DFT results

DFT-PBE predicts that TaNbN2 (P-6m2) (remark: without LO-TO splitting) has a highest phonon wavenumber at q = 0 (without LO–TO splitting) of 596 cm⁻¹. rev-vdW-DF2 gives a nanosheet of monoclinic GeP (No. 12) (2 layers) a directional harmonic mean hole mass ⟨1/m_h*⟩⁻¹ of 0.556 m_0. DFT-HSE06 predicts that WMoTe₄ (tungsten molybdenum telluride) (No. 8) has a computed largest E_g near the Fermi energy of 1.438 eV and a computed E_gap (HOMO-LUMO) of 1.438 eV. DFT-r2SCAN predicts that a nanosheet of NiClBr (No. 160) (2 layers) (remark: doubtful) has a CBM depth below vacuum of 4.74 eV. DFT-PBEsol predicts that a (010) slab of ZnCl₂ (zinc chloride) (No. 33) (15.6 Å film) has an average nearest-neighbour interatomic distance of 2.232 Å, a z_max − z_min of the slab's atomic positions of 14.33 Å and a minimum nearest-neighbour distance of 2.099 Å. PBE+D3(BJ) predicts that a sheet of TiSSe (P3m1) (4 layers) has an average nearest-neighbour interatomic distance of 2.451 Å, a thickness excluding van der Waals radii of 20.31 Å and an avg. interlayer spacing of 5.769 Å. DFT-PBE gives Hf substituting for Ti in TiNbGe4 (C2) (1 in 5) an average DOS within approximately ±0.4 eV of the Fermi level of 0.504 states/eV per atom. DFT-PBEsol predicts that a (110) slab of zinc blende InSb (7.0 Å film) has a CBM depth below vacuum of 4.34 eV. As measured, it has an electron affinity of 4.59 eV (single crystal, (110) face, photoelectric threshold minus gap).